Simulation summary

1. monoclinic GaScIn2N4 (space group Cm, no. 8), +2% (100) biaxial strain, out-of-plane dimension fixed: MACE-MPA-0 (machine-learned potential) (remark: without LO-TO splitting) highest phonon wavenumber at q = 0 (without LO–TO splitting) 525 cm^-1
2. rhombohedral InAl3P2Sb2 (space group R3m, no. 160), +1.5% (0001) biaxial strain, out-of-plane dimension fixed: PET-OMat-S (machine-learned potential) (remark: without LO-TO splitting) highest phonon wavenumber at q = 0 (without LO–TO splitting) 412 cm^-1
3. orthorhombic LaYSc2Sb2 (space group Imma, no. 74): PBEsol bulk modulus B 72 GPa
4. InGaAlBAs4 (space group I-4), on the lattice of InGaAlBP4: PBEsol (remark: doubtful) mean clamped-ion dielectric constant 12.07, mean long-wavelength refractive index 3.474